Computed values

Calculations on a neutral vanadium-on-lanthanum antisite in rhombohedral lanthanum zinc vanadium oxide (La₂ZnVO₆) (space group No. 148) (30-atom cell) with r²SCAN+rVV10 yield a total spin magnetic moment of the cell of 5 Bohr magnetons and a highest spin moment of any atom of 1.769 Bohr magnetons.